Computed values

- Bi2Fe2Co2O9 [P21/c]: PBE+U energy of formation -1.54 eV per atom